Simulation summary

Crystal & Symmetry & Case & Theory & Remark & Surface energy per unit area [J m⁻²] \\
\hline
LaCuIrGe2 & I-4m2 & (100) facet, 6.3 Å film & rev-vdW-DF2 & doubtful: it includes the strain energy of another functional's geometry & 1.34 \\
Sc2S & P63/mmc & (10-10) facet, 5.9 Å film & PBEsol & - & 1.19 \\
LaRhGa & P4/nmm & (100) facet, 10.7 Å film & WC & doubtful: it includes the strain energy of another functional's geometry & 1.23 \\
Ir8Rh & I4/mmm & (100) surface, 8.1 Å film & HISS & doubtful: it includes the strain energy of another functional's geometry & 3.54 \\
Ru2CoNiAl4 & I4/mmm & (100) surface, 8.3 Å film & HISS & doubtful: it includes the strain energy of another functional's geometry & 2.44 \\
YSc2N3 & Pmmn & (100) surface, 9.7 Å film & BEEF-vdW & doubtful: it includes the strain energy of another functional's geometry & 2.35 \\
Nb5Al3 & I4/mcm & (101) facet, 11.3 Å film & r2SCAN+D3(BJ)-ATM & - & 2.53 \\
MnPd2Ga & I4/mmm & (100) facet, 5.9 Å film & MACE-MPA-0 (machine-learned potential) & - & 1.28 \\
Zr3GeO & Cmcm & (110) surface, 10.1 Å film & r²SCAN & - & 1.90 \\
HfTi2Ga2 & P4/mbm & (100) facet, 10.8 Å film & HSE06 & doubtful: it includes the strain energy of another functional's geometry & 2.18 \\
Sc5RuAl4 & P4/mmm & (110) facet, 9.3 Å film & r²SCAN & - & 1.55 \\
WMoGe4 & P4/mmm & (110) facet, 9.3 Å film & HSEsol & doubtful: it includes the strain energy of another functional's geometry & 2.23 \\
CaPd2InGa & P4/nmm & (100) facet, 8.7 Å film & WC & doubtful: it includes the strain energy of another functional's geometry & 0.99 \\
Y3Co & Pnma & (001) facet, 12.3 Å film & BEEF-vdW & doubtful: it includes the strain energy of another functional's geometry & 1.20 \\
YAuSi & P63mc & (11-20) surface, 10.6 Å film & r2SCAN+D3(BJ)-ATM+SOC & doubtful & 1.71 \\
FrCuO2 & Cmcm & (100) facet, 8.2 Å film & PBEsol & - & 0.20 \\
Fe2PtNi & I4/mmm & (100) surface, 7.3 Å film & HSE06 & doubtful: it includes the strain energy of another functional's geometry & 2.02 \\
Cu3Au-type TaIr3 & - & (311) facet, 7.0 Å film & MACE-MPA-0 (machine-learned potential) & - & 3.09 \\
BeCdSe2 & I-42d & (110) facet, 4.0 Å film & SCAN & doubtful: it includes the strain energy of another functional's geometry & 0.36 \\
RuNi5 & Pmmn & (010) facet, 11.2 Å film & HISS & doubtful: it includes the strain energy of another functional's geometry & 1.63 \\
TaMn4Al3 & P4/mmm & (110) facet, 10.6 Å film & SOGGA & doubtful: it includes the strain energy of another functional's geometry & 2.08 \\
B3N2P & I-4m2 & (100) surface, 8.3 Å film & PET-OMAD-S (machine-learned potential) & - & 1.25 \\
In2GaP2As & I-4m2 & (100) facet, 8.2 Å film & LDA & doubtful: it includes the strain energy of another functional's geometry & 0.78 \\
Pu2TaRh9 & P-3m1 & (0001) facet, 13.6 Å film & r2SCAN+D3(BJ)-ATM & - & 2.13 \\
Ta2C & P-31m & (10-10) facet, 10.9 Å film & r²SCAN & - & 3.50 \\
Ti2TaRh3 & P4/mmm & (110) facet, 8.2 Å film & vdW-DF-C09 & doubtful: it includes the strain energy of another functional's geometry & 2.68 \\
TiVWMn & F-43m & (110) facet, 10.6 Å film & PBEsol & - & 2.87 \\
KTcO3 & P21/m & (001) surface, 6.5 Å film & SevenNet-l3i5 (machine-learned potential) & - & 0.13 \\
Zr6PtPd & I4/mmm & (100) surface, 9.3 Å film & MACE-MPA-0 (machine-learned potential) & - & 1.45 \\
HfTiNi2Si2 & Pmn21 & (100) surface, 3.7 Å film & SevenNet-0 (machine-learned potential) & - & 1.93 \\
Pd2Si & Fm-3m & (111) facet, 13.1 Å film & PBEsol & - & 1.12 \\
Cu2NiO3 & Pmmn & (010) facet, 4.7 Å film & r²SCAN & not the ground state; doubtful: it includes the strain energy of another functional's geometry & 1.22 \\